## spinel Ni₃O₄, (111)-oriented surface, terminated by a half-occupied layer of Ni over Ni and 4 O
r2SCAN results
moment within spheres of topmost atoms (Ni): 1.35 μB

## CeMg2Ni9 [R-3m], (10-11) surface, ending in half a plane of Ce over Ni
r2SCAN results
moment within spheres of topmost atoms (Ce): 0.91 μB

## CsNiCl3 [P63/mmc], (10-10) surface, ending in Cs over Cl
r2SCAN+U+rVV10 results
moment within spheres of topmost atoms (Ni): 1.67 μB

## La₅Ir₂O₁₂ [C2/m], (001)-oriented surface, terminated by a half-occupied layer of Ir over 2 O
r2SCAN results
moment within spheres of topmost atoms (Ir): 1.11 μB